First-principles data

* yttrium chloride (YCl₃) [No. 176]: HSE06 calculated band-gap energy 5.37 eV
* Mo₃TlSe₃ [No. 176]: r2SCAN+rVV10 net spin moment 0.00 μB/atom